Computed values

OFR2 run on trigonal Co6NiCu3 intermetallic (P3m1, no. 156) finished: electronic density of states near the Fermi level (within about 0.4 eV) = 0.849 states/eV per atom, degree of spin polarisation around EF = -61.36 %, highest spin moment of any atom = 1.722 Bohr magnetons